First-principles data

r2SCAN with HSE06 band edges run on β-tin tetraborate, substitutional Be on the B site, 4b site (0.25, 0.82, 0.91), under growth conditions most favorable to the defect (remark: further charges may be stable) finished: formation energy with Fermi level at valence band top (charge 0) = 1.23 eV, formation energy with Fermi level at valence band top (charge -1) = 2.24 eV
DFT (r2SCAN) run on Ni2VGa (Fm-3m) finished: nearest neighbours (Ni–Ga) = 2.49 Å, nearest neighbours (Ni–V) = 2.49 Å
hybrid DFT (HSE06) run on α-quartz silica, pair made of substitutional S on the O site and substitutional S on the O site (remark: at or just beyond a band edge in HSE06) finished: transition level above valence band (0/-1) = 7.94 eV, transition level below conduction band (0/-1) = -0.15 eV
DFT (r2SCAN) run on GeSiS4(110) slab (I-4, #82), top layer Ge, then S and, on the other side, top layer S, then SiS2 finished: mean surface energy = 0.60 J/m², filled surface states above valence top = 1.08 eV, empty surface states below conduction bottom = 0.35 eV, mean tensile surface stress averaged over directions = 0.1 N/m